Computed values

Compound, System, Method, Remark, Result
OH-terminated m-HfO₂(001) (7.6 bridging OH nm⁻²), "C atom (in C5H5Mg; bonded to H, 2 C and Mg; one of 5 alike) of the adsorbed product of the step O-H* + MgCp2 → O-Mg(C5H5)* + CpH, areal coverage of 0.95 per square nanometer", r2SCAN+rVV10, the product may have lower forms, bond length C-H 1.08 Å; shortest bond length C-C 1.41 Å; longest bond length C-C 1.42 Å; bond length C-Mg 2.37 Å; height above the adsorbate-free surface's top heavy atom 2.6 Å
α-cristobalite SiO2(101) with 2.4 OSiMe3 and 2.4 OH per nm², "C atom (in a molecule with no bond to the surface; bonded to H, 2 C and Zr; one of 5 alike) of intact adsorbed ZrCp(NMe2)3, coverage 0.61 per nm²", r2SCAN+rVV10, one of several forms of this termination, bond length C-H 1.08 Å; shortest bond length C-C 1.41 Å; longest bond length C-C 1.42 Å; bond length C-Zr 2.54 Å; height above the adsorbate-free surface's top heavy atom 1.8 Å